Computed values

Formula, System, Theory, Remark, Initial-state Zn 1s core-level shift (CLS) from the mean Zn binding energy in the defect-free film [eV], Initial-state chemical shift of the Zn 1s XPS binding energy from the same atom's defect-free value [eV]
low-density a-InGaZnO4 (ρ = 5.24 g/cm³), "Zn atom (neighbours O at 1.93, 2.03 and 2.05 Å; H at 1.69 Å; nearest metal Zn at 3.06 Å; 1.69 Å from the defect) at interstitial H (charge -1; as H on metal; nearest metals Zn at 1.7 Å, Zn at 1.8 Å, In at 3.1 Å, In at 3.4 Å and Zn at 3.7 Å)", r2SCAN, "not checked against measurements; a learned potential made the glass; the structure isn't a minimum in HSE06; usually not the lowest form at this charge; includes a lasting rearrangement of the glass; without the cell's charged background, about 0.2 eV higher per unit of positive charge; with the core hole its sign may differ", 0.73, 0.68